Q: What does DD-RSH-CAM give for Pb on Ce's site in ceria (CeO2) [Fm-3m]?
A: The nearest-neighbour distance dNN of Pb (neighbour: O), charge +4 is 2.12 Å, the lead displacement from the lattice site in the +4 charge state is 0.50 Å, the nearest-neighbour distance dNN of Pb (neighbour: O), charge +3 is 2.12 Å, the lead displacement from the lattice site in the +3 charge state is 0.45 Å, the nearest-neighbour distance dNN of Pb (neighbour: O), charge +2 is 2.14 Å and the lead displacement from the lattice site in the +2 charge state is 0.35 Å.

Q: What does r²SCAN give for a Pb_{Al} center in Al2MgO4 spinel?
A: The nearest-neighbour distance dNN of Pb (neighbour: O), charge +1 is 2.11 Å and the lead displacement from the lattice site in the +1 charge state is 0.00 Å.

Task: estimate the r²SCAN result for Pb on Zr's site in HfZrO4 [P21] (an ordered alloy).
Answer: nearest-neighbour distance dNN of Pb (neighbour: O), charge 0 2.09 Å and lead displacement from the lattice site in the 0 charge state 0.05 Å